First-principles data

We ran r²SCAN ΔSCF on r²SCAN+rVV10 geometries on an Al atom (bonded to 3 Cl, and to 2 F of the surface) of intact adsorbed AlCl3 on AlN(0001) surface with three F atoms per four surface Al atoms (surface coverage 1.00 nm⁻²) (remark: its lab check passed, but had no case like this; the slab has an unscreened polarization field; partly dissociated, with a bond stretched by over 18%; the slab's own field lowers the top's lines by roughly 0.55 eV against the substrate's; at best metastable, as a reacted form is lower; a bond of the surface opens) and found that its Al 2p3/2 BE shift from the substrate signal is 2.42 eV and its initial-state term of ΔEB(Al 2p3/2) relative to the substrate line is 1.71 eV.